1. Cs2 Te3 in No. 71, Se<sub>Te</sub> defect (4-fold site), 1/21 substitution: PBEsol energy of substitution 0.20 eV
2. Hf5Si4 in P-31m, neutral Si vacancy (8-fold site), 54-atom cell, Si-rich: PBEsol formation enthalpy 1.01 eV
3. Al4 Cu1 Pd1 Sc2 in No. 38: r²SCAN enthalpy of formation -0.67 eV per atom
4. Ag1 Au2 Mn1 in No. 119, Ni<sub>Ag</sub> defect, 1/9 substitution: LDA (remark: doubtful: it includes the strain energy of another functional's geometry) energy of substitution 0.03 eV